Computed values

r2SCAN meta-GGA gives MoNaN<sub>2</sub> (P6<sub>3</sub>/mmc, hexagonal) (remark: the magnetic order is undecided) a magnetization M of 0.13 Bohr magnetons per atom.
HSE06 hybrid DFT predicts that tetragonal BeHgTe2 (I-42d) has a calculated energy band gap of 1.89 eV.